## melilite-type distrontium magnesium disilicate
r2SCAN results
energy of formation: -3.2 eV per atom
observed: formation enthalpy = -921.74 kcal/mol, or -3.3309 eV/atom (298 K)

## Sc4SbS3 (P63/mmc)
r2SCAN results
energy of formation: -1.8 eV per atom